First-principles data

optB86b-vdW predicts that Cu₂GeSb₂S₆ (Cmc2₁, no. 36) (no spin) has an energy of formation of -0.24 eV/atom. r2SCAN meta-GGA predicts that perovskite NiLaO₃ (R3̄c, no. 167) has an energy of formation of -2.49 eV/atom. r2SCAN+rVV10 gives Zr₃Se₅ (P1̄, no. 2) (no spin) an energy of formation of -1.57 eV/atom. r2SCAN+U gives Mn2SiO4 (I-42d) an energy of formation of -2.52 eV/atom. Experiment gives Mn2SiO4 (tephroite, Pnma) a formation enthalpy of -1731.5 kJ/mol, or -2.5637 eV/atom (298.15 K). r2SCAN meta-GGA gives Cu₅Co₃Ca (P2/m, no. 10) an energy of formation of -0.02 eV/atom. r2SCAN+rVV10 gives Sc₂SbS₅ (C2, no. 5) an energy of formation of -1.44 eV/atom. r2SCAN+rVV10 gives Au₂Ni₂Se₅ (P2/m, no. 10) an energy of formation of -0.18 eV/atom. r2SCAN meta-GGA predicts that Cr₃Zr₂Si₅ (P1, no. 1) has an energy of formation of -0.41 eV/atom. r2SCAN+rVV10 predicts that alpha-GaAgO₂ (R3̄m, no. 166) has an energy of formation of -1.47 eV/atom. r2SCAN meta-GGA gives B2O3 (P21/m) an energy of formation of -2.44 eV/atom. Experiment gives B2O3 (phase not stated) a formation enthalpy of -2.6193 eV/atom (298 K). r2SCAN meta-GGA predicts that BaCo2O3 (I41/amd) has an energy of formation of -1.66 eV/atom. r2SCAN meta-GGA predicts that SnAlFe₂ (P6/mmm, no. 191) has an energy of formation of -0.03 eV/atom. r2SCAN meta-GGA gives NiMnSc₆ (Imm2, no. 44) an energy of formation of -0.13 eV/atom. r2SCAN+rVV10 predicts that Sc₂S₅ (P1̄, no. 2) has an energy of formation of -1.50 eV/atom. r2SCAN+rVV10 predicts that WLaO₅ (Cmcm, no. 63) has an energy of formation of -2.73 eV/atom. r2SCAN meta-GGA predicts that ZnBaO₂ (P3₁21, no. 152) has an energy of formation of -2.26 eV/atom.